molybdenite (MoS<sub>2</sub>) (No. 194), rhenium–carbon defect pair (Re<sub>Mo</sub>–C<sub>S</sub>), 2H polytype, at the measured lattice, charge +1, atom: Re with 1 C at 2.01 Å and 5 S at 2.39 to 2.40 Å, part of the defect by PBEsol ΔSCF on r2SCAN geometries (remark: such values missed their lab check, which had only other elements; the frozen core may make Re's shifts too large) => core-level Re 4f binding-energy shift (relative to Re on Mo's site at charge +1) -0.18 eV